Calculated properties

splitting of adsorbed O₂ into 2 adsorbed oxygen atoms on the silicon-terminated (112) face of tetragonal WSi₂ already carrying 12.9 oxygen atoms per square nanometer, periodic surface cell of 1.24 square nanometres by rev-vdW-DF2 (remark: this method missed its lab check on clean surfaces' barriers; the surface itself rearranges; the layer rearranges into a higher form than its reference, and a lower one may exist; may include a further rebuilding of the surface; any barrier to entering the layer is left out) => transition-state energy relative to the gas-phase reactant -2.22 eV
brookite TiO₂(001) (Pbca, free-standing slab, 6 cation layers), indices w.r.t. 9.2×5.4×5.1 Å cell, O swapped for 2 Cl on both sides, 1× per side per 50 Å² by one-shot HSE06 on r²SCAN+rVV10 orbitals and geometries (remark: not checked against measurements) => surface energy per unit area (mean of both faces, relative to the crystal and free HCl and H2O at 0 K) 0.43 J m-2, formation energy of the Cl-substituted slab from the clean slab and HCl with loss of H₂O, per O replaced by 2 Cl (negative if favourable) -1.593 eV, IP − IP_bare (each from the bulk valence band edge and averaged over both faces) 1.06 eV
amorphous tin zinc oxide (Sn:Zn = 1:2 in atomic ratio) with interstitial hydrogen, sample-averaged, Fermi level at the conduction band minimum (n-type limit), ½H₂ reference by DFT-HSE06 (remark: a learned potential made the glass; not checked against measurements) => formation energy at the most stable site in charge state +1 -1.10 eV, formation energy at the most stable site in charge state -1 (hydride only at charge -1) 0.49 eV
SiI₄* dissociation to SiI₃* + I* on the CoSi₂(110) surface exposing both Co and Si by harmonic transition-state theory on r²SCAN+rVV10//rev-vdW-DF2 (remark: the same calculation in rev-vdW-DF2 missed its lab check on barriers) => 200 °C forward rate constant, log10(k/s⁻¹) 11.1, 300 °C forward rate constant, log10(k/s⁻¹) 11.4, 400 °C forward rate constant, log10(k/s⁻¹) 11.6, log10 of the reverse rate coefficient in s⁻¹ per surface site at 300 °C, for unit coverages of the reacting species -4.0, log10 γ at 300 °C, γ = reaction probability per gas-surface collision 0.0